| Crystal | Case | Functional | Remark | Result |
|---|---|---|---|---|
| amorphous InZnO_x (In/Zn = 2/1) | 96 O atoms, quenched sample no. 5, free of defects | DFT-r2SCAN | such values missed their lab check; a learned potential made the glass | mean absolute C_Q(¹⁷O) (all sites) 2.75 MHz; average absolute nuclear quadrupole coupling constant (C_Q) of ¹⁷O for the 19 sites with 3-fold metal coordination 4.46 MHz; average absolute nuclear quadrupole coupling constant (C_Q) of ¹⁷O for the 74 sites with 4-fold metal coordination 2.32 MHz; average absolute nuclear quadrupole coupling constant (C_Q) of ¹⁷O for the 3 sites with 5-fold metal coordination 2.48 MHz |
| amorphous Ga-Zn oxide (Ga:Zn = 2:1) | 96 O atoms, defect-free, quenched sample 3 | DFT-r2SCAN | such values missed their lab check; a learned potential made the glass | mean absolute C_Q(¹⁷O) (all sites) 4.67 MHz; average absolute nuclear quadrupole coupling constant (C_Q) of ¹⁷O for the 73 sites with 3-fold metal coordination 5.08 MHz; average absolute nuclear quadrupole coupling constant (C_Q) of ¹⁷O for the 21 sites with 4-fold metal coordination 3.09 MHz |
| amorphous InZnO_x (In/Zn = 5/1) | 102 O atoms, quenched sample no. 4, free of defects | DFT-r2SCAN | such values missed their lab check; a learned potential made the glass | mean absolute C_Q(¹⁷O) (all sites) 3.02 MHz; average absolute nuclear quadrupole coupling constant (C_Q) of ¹⁷O for the 26 sites with 3-fold metal coordination 4.49 MHz; average absolute nuclear quadrupole coupling constant (C_Q) of ¹⁷O for the 74 sites with 4-fold metal coordination 2.51 MHz |
| amorphous InZnO_x (In/Zn = 1/2) | no defects introduced | DFT-r2SCAN | such values missed their lab check; a learned potential made the glass | mean ¹⁷O QCC magnitude (C_Q, average of 7 quenched configurations) 2.54 MHz; mean absolute ¹⁷O quadrupolar coupling constant C_Q (minimum of 7 quenched samples) 2.22 MHz; average magnitude of the ¹⁷O quadrupole coupling constant C_Q, highest of 7 melt-quenched structures 2.73 MHz; 1σ spread in mean magnitude of C_Q for ¹⁷O between 7 independently quenched samples 0.17 MHz; mean magnitude of the ⁶⁷Zn nuclear quadrupole coupling constant C_Q, averaged over 7 quenched samples 20.3 MHz; mean size of the quadrupole coupling C_Q of ⁶⁷Zn, lowest of 7 quenched samples 19.3 MHz |